Calculated properties

Formula  Symmetry  Case  Method  Remark  Result
TmN  Fm-3m  (110) surface, ending in half a plane of TmN over TmN  r2SCAN  -  surface energy σ 1.96 J m⁻²
BaB2Se4  Cccm  La on Ba's site, in the growth that favours it most  r²SCAN+rVV10 with HSE06 band edges  further charges may be stable  midgap formation energy 1.09 eV
AlBiS<sub>3</sub>(0 0 1) surface  #14  outermost layer S, subsurface Al  r²SCAN+rVV10  -  E<sub>CBM</sub> − E<sub>SS</sub> (lowest unoccupied surface state) 0.14 eV; isotropic surface stress f (tensile positive) -1.3 N/m